## In3AgAs2Te2 (P-4m2, no. 115)
r2SCAN+rVV10 results
density: 5.80 g/cm^3
ΔE vs. competing phases: 10 meV atom⁻¹
atomization energy per atom: 3.11 eV/atom
electronic DOS g(EF): 0.00 per eV per atom

## Er3Ni6Sn5 intermetallic (Immm, no. 71)
r²SCAN results
density: 9.62 g/cm^3
ΔE vs. competing phases: 21 meV atom⁻¹
electronic DOS g(EF): 0.77 per eV per atom

## calcium iridium silicide (CaIrSi3) (I4mm, no. 107)
r²SCAN results
density: 6.08 g/cm^3
ΔE vs. competing phases: -3 meV atom⁻¹
atomization energy per atom: 5.30 eV/atom
electronic DOS g(EF): 0.37 per eV per atom

## ilmenite NbLiO3
r²SCAN results
density: 4.41 g/cm^3
atomization energy per atom: 6.07 eV/atom
measured: NbLiO3 (R3c): density = 4700 kg/m³ (single crystal, trigonal 3m)

## Co2Ga3 intermetallic (P-3m1, no. 164)
r²SCAN results
density: 8.06 g/cm^3
ΔE vs. competing phases: 33 meV atom⁻¹
atomization energy per atom: 3.74 eV/atom
electronic DOS g(EF): 0.62 per eV per atom

## hafnium zirconium silicide (HfZr2Si2) (P4/mbm, no. 127)
r²SCAN results
density: 7.50 g/cm^3
ΔE vs. competing phases: -9 meV atom⁻¹
atomization energy per atom: 6.34 eV/atom
electronic DOS g(EF): 0.72 per eV per atom

## TlCdF3 (Pm-3m)
r²SCAN results
density: 7.24 g/cm^3
ΔE vs. competing phases: 8 meV atom⁻¹
atomization energy per atom: 3.41 eV/atom
measured: density = 7.309 g/cm³ (perovskite (cubic), 298 K, X-ray)

## barium tantalum oxide (Ba2Ta3O9) (P-3m1, no. 164)
r²SCAN results
density: 8.16 g/cm^3
ΔE vs. competing phases: 31 meV atom⁻¹
atomization energy per atom: 7.04 eV/atom
electronic DOS g(EF): 0.18 per eV per atom

## BaMo2O14P3 (Cc, no. 9)
r2SCAN+U results
density: 3.94 g/cm^3
ΔE vs. competing phases: -1 meV atom⁻¹

## lanthanum copper silicide (LaCuSi) (P6_3/mmc, no. 194)
r2SCAN+rVV10 results
density: 6.00 g/cm^3
ΔE vs. competing phases: -39 meV atom⁻¹
atomization energy per atom: 5.06 eV/atom
electronic DOS g(EF): 0.28 per eV per atom

## holmium sulfide (Ho5S7) (C2/m, no. 12)
r²SCAN results
density: 6.48 g/cm^3
ΔE vs. competing phases: 5 meV atom⁻¹
electronic DOS g(EF): 0.11 per eV per atom

## Rb4P2Se9 (C2/c)
r2SCAN+rVV10 results
density: 3.86 g/cm^3
ΔE vs. competing phases: -6 meV atom⁻¹
atomization energy per atom: 3.11 eV/atom